Calculations on AsPSnZn [Cc] with rev-vdW-DF2 yield a V/N of 24.9 Å^3/atom.
With r2SCAN+D3(BJ), we obtain for L12 HfRh3 a theoretical band gap of 0.00 eV. As measured, it has a band gap of 0 eV (Cu3Au type, a metal, no gap).
Calculations on ordered CdSe0.5S0.25Te0.25 [Pmm2] with PBEsol+D3(BJ) yield a theoretical band gap of 0.26 eV.
Calculations on Bi2O6PbZr [R3] with HSEsol yield a theoretical largest spacing between adjacent energy levels near the Fermi level of 3.098 eV and a theoretical E_LUMO − E_HOMO of 3.098 eV.
With DFT-PBE, we obtain for CoGe2Ni [Pmc21] a formation enthalpy of -0.28 eV/atom.
With GFN1-xTB (tight binding), we obtain for Sn5Si3 [P-43m] an ω_max(Γ) of the simulation cell of 354.7 1/cm and an enthalpy of mixing ΔH_mix with respect to pure Fd-3m silicon and Fd-3m tin of 147.5 meV atom⁻¹.
Calculations on CCsPTi2 [P4mm] with DFT-PBEsol (remark: doubtful) yield an elastic tensor component C11 of 123.0 GPa, an elastic tensor component C12 of 63.30 GPa, an elastic tensor component C13 of 16.22 GPa, an elastic tensor component C33 of 62.50 GPa and an elastic tensor component C44 of -0.93 GPa.
With SevenNet-0 (machine-learned potential), we obtain for Mg2Ag5 [Immm] a B0 of 72 GPa.